DFT results

According to r2SCAN+rVV10, 1T-S₂Zr (P3̄m1) has a closest Zr–S contact distance of 2.57 Å.
According to DFT (r2SCAN), Y2Si2O7 (Pnma) has a closest Si–O contact distance of 1.61 Å and a closest Y–O contact distance of 2.22 Å.
According to DFT (r2SCAN), ordered ZnSe₀.₈S₀.₂ (P3m1) has a closest Zn–S contact distance of 2.34 Å and a closest Zn–Se contact distance of 2.44 Å.
At the r2SCAN+rVV10 level, O₅V₂ (Pnma) shows a closest V–O contact distance of 1.57 Å.